Computed values

compound; system; method; remark; quadrupole coupling C_Q of ¹⁷O [MHz]
a-InGaZnO4 at a low density of 5.24 g/cm³; "O atom (bonded to 3 In and 1 Zn; 2.97 Å from the defect) at an O vacancy holding one H (charge -1; as H on metal; the missing O was bonded to 1 In, 1 Ga and 1 Zn; nearest metals In at 1.5 Å, Ga at 1.7 Å, Zn at 1.9 Å, Zn at 3.4 Å and Zn at 3.4 Å)"; HSE06 on r²SCAN geometries; "such values missed their lab check; a learned potential made the glass; metals trap two of the electrons, and in HSE06 such forms are almost never as stable as charge +1"; 2.66